ZrIrPt2 [P4/mmm] by GGA-PBEsol → E_form -0.94 eV atom⁻¹
orthorhombic Mg3Mo2O9 [Pnma, #62] by r²SCAN → E_form -2.54 eV atom⁻¹
orthorhombic Ti2Ga5Ge [Cmmm, #65] by r²SCAN → E_form -0.36 eV atom⁻¹
orthorhombic CsCdAl2As3 [Ama2, #40] by r2SCAN+rVV10 → E_form -0.57 eV atom⁻¹
orthorhombic BaB5C2N2H3 [Cmc2_1, #36] by HSE06 → E_form -0.61 eV atom⁻¹
trigonal CaMgAl4C4 [P-3m1, #164] by r²SCAN → E_form -0.27 eV atom⁻¹
rhombohedral NaSr6O6F [R-3, #148] by r²SCAN → E_form -2.91 eV atom⁻¹
triclinic Na3GaO2(O2) [P-1, #2] by r²SCAN → E_form -1.53 eV atom⁻¹
Zr6Ni16Ge7 [Fm-3m] by r²SCAN → E_form -0.60 eV atom⁻¹
trigonal Zr2Te7 [P-31m, #162] by r2SCAN+rVV10 → E_form -0.64 eV atom⁻¹
monoclinic NiB36N36 [C2/m, #12] by r2SCAN+rVV10 → E_form -1.35 eV atom⁻¹
Ti3CuAu2 [Pmma] by r²SCAN → E_form -0.34 eV atom⁻¹
rhombohedral ordered Ge0.125Si0.875 [R-3m, #166] by r²SCAN → E_form 0.01 eV atom⁻¹
La2IrBr2 [P-3m1] by r²SCAN → E_form -1.61 eV atom⁻¹
orthorhombic CaO3 [Aea2, #41] by r²SCAN → E_form -1.54 eV atom⁻¹
triclinic PbBi5O7(NO3)4F [P1, #1], no spin by optB86b-vdW → E_form -0.94 eV atom⁻¹
CeFeGe2 [P21/m] by r²SCAN → E_form -0.52 eV atom⁻¹
cubic Nb6PdAu [Pm-3, #200] by r²SCAN → E_form -0.14 eV atom⁻¹
tetragonal Mg2Ti3Pd17Au6 [P4/mmm, #123] by r²SCAN → E_form -0.49 eV atom⁻¹
tetragonal La4MgAl2O10 [I4/mmm, #139], no spin by r²SCAN → E_form -3.50 eV atom⁻¹
V17S32 [P1] by r²SCAN → E_form -1.06 eV atom⁻¹
monoclinic Ho3Er2Se6 [C2/m, #12] by r2SCAN+rVV10 → E_form -2.15 eV atom⁻¹
Gd3Ga5O12 [Ia-3d] by r²SCAN → E_form -2.77 eV atom⁻¹
cubic CdTe [I-43d, #220] by r2SCAN+rVV10 → E_form -0.42 eV atom⁻¹ [experiment: CdTe (F-43m): formation enthalpy -92.5 kJ/mol (single crystal, 298 K)]
monoclinic GdY2Sc2ZrO12 [Cm, #8] by r²SCAN → E_form -3.22 eV atom⁻¹
Ca9Fe2N8 [C2/m] by r²SCAN → E_form -0.88 eV atom⁻¹
orthorhombic PtGe4 [Ccce, #68] by r²SCAN → E_form -0.04 eV atom⁻¹
monoclinic Y2ThNi2 [C2/m, #12] by r²SCAN → E_form -0.32 eV atom⁻¹
AgMg23Mo7ReN32 [P1] by r2SCANh → E_form -0.92 eV atom⁻¹
SrCaMg4N4 [P-3m1] by HSE06 → E_form -0.76 eV atom⁻¹
monoclinic CoNiPt [P2/m, #10] by r²SCAN → E_form -0.08 eV atom⁻¹
rhombohedral Er2ScNi2 [R-3, #148] by r²SCAN → E_form -0.38 eV atom⁻¹